Rb4BaCaH8 [Pmna] by DD-r²SCANH with spin-orbit coupling => DD-r²SCANH direct–fundamental gap difference Eg,dir − Eg 0.00 eV
triclinic (CO2)(TeF6) [P-1, #2] by DD-r²SCANH with spin-orbit coupling => DD-r²SCANH direct–fundamental gap difference Eg,dir − Eg 0.09 eV
monoclinic ZrNbO4 [C2/m, #12] by DD-r²SCANH with spin-orbit coupling => DD-r²SCANH direct–fundamental gap difference Eg,dir − Eg 0.24 eV
monoclinic Ir4Si3As2Te3 [C2, #5] by DD-r²SCANH with spin-orbit coupling => DD-r²SCANH direct–fundamental gap difference Eg,dir − Eg 0.12 eV
monoclinic ZnTiSiO5 [Cc, #9] by DD-r²SCANH with spin-orbit coupling => DD-r²SCANH direct–fundamental gap difference Eg,dir − Eg 0.10 eV
tetragonal LiCaB9 [P4/mmm, #123] by DD-r²SCANH => DD-r²SCANH direct–fundamental gap difference Eg,dir − Eg 0.05 eV
chalcopyrite LiGaTe2 by DD-r²SCANH with spin-orbit coupling => DD-r²SCANH direct–fundamental gap difference Eg,dir − Eg 0.19 eV
cubic Na2MoO4 by DD-r²SCANH with spin-orbit coupling => DD-r²SCANH direct–fundamental gap difference Eg,dir − Eg 0.02 eV
monoclinic BaAl2As2 [P21/c, #14] by DD-r²SCANH with spin-orbit coupling => DD-r²SCANH direct–fundamental gap difference Eg,dir − Eg 0.15 eV
monoclinic Na2ZrSnS4 [P2/c, #13] by DD-r²SCANH with spin-orbit coupling => DD-r²SCANH direct–fundamental gap difference Eg,dir − Eg 0.24 eV
BaPaTaO6 [P312] by DD-r²SCANH with spin-orbit coupling => DD-r²SCANH direct–fundamental gap difference Eg,dir − Eg 0.07 eV
rhombohedral Ca2PbZrO6 [R3, #146] by DD-r²SCANH with spin-orbit coupling => DD-r²SCANH direct–fundamental gap difference Eg,dir − Eg 0.02 eV